DFT results

When a (131)-oriented surface of orthorhombic TbNiGe2 (Cmcm, no. 63) is calculated with RPBE, the adsorption energy of whole N2 in RPBE is -0.30 eV. We ran band alignment in G0W0 (on r²SCAN's bands) on a (101)-oriented surface of orthorhombic HgCd2F6 (Immm, no. 71) and found that its ionisation energy by G0W0 is 10.07 eV and its electron affinity by G0W0 is 4.89 eV. We ran r²SCAN on orthorhombic SrCd2Br6 (Pbcn, no. 60) and found that its mean electron effective mass is 0.33 m_e. We ran LDA on Si(111) terminated with 2/3 I and 1/3 OH under −1% strain (remark: counted from the hydrogen-terminated face) and found that its added surface stress is -0.580 N/m. We ran r²SCAN on GaAs with 25% AlAs, doped with 10^18.55 cm⁻³ Be, grown at 400 °C with anion share 0.5 (remark: in holes, at the solubility limit) and found that its log10 of the doping limit per cm³ is 19.54. We ran band alignment in G0W0 (on r²SCAN's bands) on a (001)-oriented surface of α-HfNBr and found that its ionisation energy by G0W0 at the most stable face is 7.18 eV and its electron affinity by G0W0 is 3.66 eV. We ran PET-MAD corrected by r²SCAN, by classical dynamics on orthorhombic Na2ZnO2 (Pbcn, no. 60) (element: Na, temperature: 600, vacancies: 2) and found that its log ionic conductivity of Na (or its upper limit) at 600 K with 2% of its sites empty is -0.28 log₁₀ of S/cm and its activation energy of Na's diffusion with 2% of its sites empty, in dynamics under a potential corrected by DFT is 0.19 eV. When GeRu2Mo4Se8 (P-1) is calculated with r²SCAN+rVV10 (remark: the magnetic order is undecided), the net magnetic moment is 0.0 μB/atom. We ran r²SCAN on pirquitasite (Ag2ZnSnS4) (I-4, no. 82) and found that its electronic permittivity by r2SCAN is 6.79. We ran PET-MAD (on structures that it relaxed, not DFT) on a (100)-oriented surface of rock salt ThP and found that its barrier to splitting gaseous H2 by a learned potential, which relaxed the structures is 1.01 eV. We ran PBEsol on Cu: the Cu(111) surface with 1 Cl, 2 Cu and 1 S added, structure 3abb62 and found that its energy from the start is -0.36 eV. When a (001)-oriented surface of tetragonal CsNi2P2 (I4/mmm, no. 139) (different cut, spin-unpolarized) is calculated with r²SCAN+rVV10, the surface energy is 0.8 J/m2.